formula; symmetry; case; theory; remark; work function [eV]; lab value
Nb₄SbSe₈; F4̄3m; (001) slab, 5.3 Å film; HISS; -; 5.29; -
AlGaPd₂Mg₄; P6̄m2; (112̄0) slab, 6.6 Å film; r²SCAN; -; 4.06; -
Ti3Sn; -; (110) film, about 10 Å thick, with Si for the outermost Sn; r²SCAN; doubtful; 4.48; -
FeBaP; P4/nmm; (100) slab, 13.3 Å film; r²SCAN; -; 2.62; -
Ta₂TiGe₂; P4/mbm; (100) slab, 10.1 Å film; HSEsol; -; 4.33; -
Ru₃Nb; I4/mmm; (100) slab, 7.7 Å film; PBEsol; -; 4.51; -
Cu₅Pd₇; -; (100)-oriented film, about 7 Å thick ({10-10} on the underlying hexagonal axes), with Li for the outermost Cu; MGGAC; -; 4.44; -
Zn₂Ca₂SrSi₂; R3̄m; (112̄0) slab, 6.3 Å film; r2SCAN+SOC; -; 3.45; -
MnMo₂V₆; C2/m; (010) slab, 6.4 Å film; WC; -; 4.52; -
Al₂Ta₂Hf; P4/mbm; (101) slab, 10.8 Å film; BLYP; -; 3.16; -
In₂La₆Sb; P6̄2m; (101̄0) slab, 15.1 Å film; HSE06; -; 2.91; -
chromium diboride; R3̄m; (112̄0) slab, 4.3 Å film; r²SCAN; doubtful: the cells may be in different spin or electronic states, so their differences needn't come from the stated change; 5.18; CrB2 (P6/mmm): work function = 3.36 eV (thermionic constant term, thermionic emission)
Rh2Si; Pnma; (100) surface, 10.7 Å film; r²SCAN; -; 4.42; -
Ti₂HfC₂N; P3m1; (112̄0) slab, 6.2 Å film; PBEsol; -; 3.48; -
GaPd₂LaGe; P4/nmm; (100) slab, 6.5 Å film; PBEsol; -; 3.81; -
VMo2; Cmcm; (110) surface, 12.0 Å film; PBEsol; -; 3.84; -
ZnRhHf₂; -; (110)-oriented film, about 9 Å thick; PBEsol; -; 4.26; -
TiPo; P6₃/mmc; (112̄0) slab, 9.3 Å film; r2SCAN+D3(BJ)+SOC; -; 3.72; -
TiAl5; Cmmm; (010) surface, 12.5 Å film; BEEF-vdW; -; 4.49; -
Ti₃AsSe₃; P6₃/m; (0001) slab, 5.3 Å film; r²SCAN; -; 4.59; -
CuNiSrSi; R3m; (112̄0) slab, 10.1 Å film; optPBE-vdW; -; 3.47; -
Hf5Co4Zn; P4/mmm; (110) surface, 4.4 Å film; HSE06; -; 4.14; -
ordered Sr₀.₅Ca₂.₅Mg₂; P4/mmm; (110) slab, 11.1 Å film; HSE06; -; 3.03; -
Pt₃Rh; P4/mmm; (110) slab, 3.9 Å film; r²SCAN; -; 5.72; -
RbO8; C2/m; (100) surface, 10.5 Å film; HSE06; -; 5.20; -
Ni₂CoTa; I4̄m2; (100) slab, 3.6 Å film; HSE06; -; 4.29; -
InMo₄GeC₂; P6̄m2; (112̄0) slab, 4.7 Å film; r²SCAN; -; 4.10; -
Zr6Ti12O; R-3m; (11-20) surface, 9.0 Å film; HSE06; -; 3.15; -
Zr2Ta3Ir; P63/mmc; (10-10) surface, 9.5 Å film; PBEsol; -; 4.00; -
Ni₂Ru₂Mo; I4mm; (110) slab, 7.4 Å film; HSE06; -; 4.68; -
Zr₂HfN; R3̄m; (112̄0) slab, 6.4 Å film; r²SCAN; -; 3.09; -
InAgKCl₆; C2; (100) slab, 3.5 Å film; HSE06; -; 6.58; -